{"formula": "H₃PSe₄", "sg": "Cm", "xc": "r2SCAN+D3(BJ)", "remark": "doubtful", "average electron effective mass [m_0]": 1.18}
{"formula": "AgH₂NaS₂", "sg": "Pm", "xc": "DFT (LDA)", "remark": "doubtful: it includes the strain energy of another functional's geometry", "ΔHf [eV/atom]": -0.44}
{"formula": "CGe₆Si₃", "sg": "R3m", "xc": "DFT (r2SCAN)", "volume [Å³/atom]": 19.8}
{"formula": "HgMg₂STe₄Zn₂", "sg": "P1", "xc": "B1WC", "theoretical energy gap [eV]": 1.88}
{"formula": "Re6CoNi", "sg": "P-6m2", "case": "on the lattice of Cu6CoNi", "xc": "DFT (r2SCAN)", "optical reflectance for 589 nm light [%]": 70.04, "refractive index at 589 nm": 3.782, "extinction coefficient k at 589 nm": 5.256, "refractive index at 193 nm": 1.732, "extinction coefficient k at 193 nm": 3.302}
{"formula": "LiCuZnHfS4", "sg": "P222", "case": "+2% uniaxial strain along [010]", "xc": "DFT (LDA)", "theoretical direct gap Eg,dir [eV]": 1.373}
{"formula": "Br₂Cl₂NaTl", "sg": "Cm", "xc": "rev-vdW-DF2", "ΔHf [eV/atom]": -1.13}
{"formula": "half-Heusler GeIrNb", "xc": "DFT (r2SCAN)", "ΔHf [eV/atom]": -0.73}
{"formula": "AuGaSeTe", "sg": "P6̄m2", "xc": "r2SCAN+D3(BJ)", "volume [Å³/atom]": 28.2}
{"formula": "SrScPt₂Ga₂ intermetallic", "sg": "P3̄m1", "xc": "DFT (PBEsol)", "remark": "without LO-TO splitting", "highest optical phonon frequency at Γ [cm^-1]": 235}
{"formula": "MgZn5S6", "sg": "C222", "xc": "DFT (r2SCAN)", "theoretical direct gap Eg,dir [eV]": 2.896}
{"formula": "C₇H₅NO₅", "sg": "P1̄", "xc": "r2SCAN+rVV10", "theoretical direct gap Eg,dir [eV]": 2.679}